DFT results

Task: estimate the MACE-MPA-0+D3(BJ) (machine-learned potential) result for Zn5S3Se2 (space group R3m) (-1.5% uniaxial strain along [0001]).
Answer: V/N 20.6 Å3/atom

Q: What does DFT (r2SCAN) give for Ni9Co2Pt (space group P4/mmm, #123) (under 4 GPa pressure)?
A: The electronic density of states near the Fermi level (within about 0.4 eV) is 1.071 states/eV per atom, the spin polarisation in the vicinity of the Fermi level is -71.53 %, the VRH shear modulus G is 104.1 GPa, the E_Hill is 272.3 GPa, the elastic constant C11 is 324.9 GPa and the elastic constant C12 is 177.4 GPa.

Q: What does SevenNet-l3i5 (machine-learned potential) give for Ir2PbS6 (space group P-31m, #162)?
A: The incompressibility is 54 GPa.

Q: What does DFT (r2SCAN) give for Mg2ScBiO6 (space group R3)?
A: The lattice parameter along the a axis is 5.296 Å, the lattice constant c is 14.25 Å, the density is 5.737 g/cm^3 and the ⟨d_NN⟩ is 2.050 Å.

Task: estimate the PET-OMAD-S (machine-learned potential) result for Zn2MgS2Se (space group I4mm, #107).
Answer: incompressibility 63 GPa

Q: What does HSE06+D3 give for C5H3I2N (space group Fmm2) (at 3 GPa)?
A: The CBM effective mass is 0.70 m_0.

Q: What does DFT (LDA) give for MoPt2-type Pt2V?
A: The electronic density of states near the Fermi level (within about 0.2 eV) is 0.685 states/eV per atom and the mean Fermi velocity ⟨v_F⟩ is 4.636 10⁵ m/s.

Experimentally, ZnSe (cubic, F-43m) has a band gap of 2.67 eV (300 K).
Q: What does DD-RSH-CAM give for ZnSe (space group P4_2/mnm, #136)?
A: The calculated band-gap energy is 2.94 eV.

Task: estimate the DFT (PBEsol) result for Zn3CoBa (space group Pm-3m, #221).
Answer: V/N 20.5 Å3/atom

Task: estimate the hybrid DFT (HSE06) result for Bi2RuFeO6 (space group P4/mmm) (at 10 GPa).
Answer: calculated band-gap energy 0.00 eV

Q: What does HSE06+D3 give for Ge2S3H2 (space group R-3, #148) (-0.75% isotropic strain within the (0001) plane)?
A: The out-of-plane strain ε_⊥ for the (0001) orientation is 0.743 %.

Task: estimate the MEAM (force field) result for PdCo (space group R-3m, #166) (under 6 GPa pressure).
Answer: V/N 12.9 Å3/atom